DFT results

According to harmonic transition-state theory on optB88-vdW//rev-vdW-DF2, the reaction Ru(dmbd)* + O* → Ru* + CH3C(CH2)C(CH3)CH2O* on Ru(10-15) (dmbd: 2,3-dimethylbutadiene) (remark: the same calculation in rev-vdW-DF2 missed its lab check on barriers; the saddle is only one stage's, and another may be higher; DFT didn't follow the whole path) has a log10(k<sub>f</sub>/s⁻¹) at 200 °C, per site at unit coverages of -10.6, a log10(k<sub>f</sub>/s⁻¹) at 300 °C, per site at unit coverages of -6.4, a log10(k<sub>f</sub>/s⁻¹) at 400 °C, per site at unit coverages of -3.5 and a log10 of the reverse rate coefficient in s⁻¹ per surface site at 300 °C, for unit coverages of the reacting species of 2.9. According to harmonic transition-state theory on r²SCAN+rVV10//rev-vdW-DF2, the elementary step MoF<sub>5</sub>* + Si* → MoF<sub>4</sub>* + SiF* on Mo(110) (remark: the same calculation in rev-vdW-DF2 missed its lab check on barriers) has a log10(k<sub>f</sub>/s⁻¹) at 200 °C, per site at unit coverages of 4.3, a log10(k<sub>f</sub>/s⁻¹) at 300 °C, per site at unit coverages of 5.9, a log10(k<sub>f</sub>/s⁻¹) at 400 °C, per site at unit coverages of 6.9 and a log10 of the reverse rate coefficient in s⁻¹ per surface site at 300 °C, for unit coverages of the reacting species of -1.1.